Simulation summary

Calculations on CoNi5Cu2 [Pm] with PBEsol yield an average bond length from Ni to its 12 closest atoms of 2.459 Å and an average bond length from Co to its 12 closest atoms of 2.463 Å.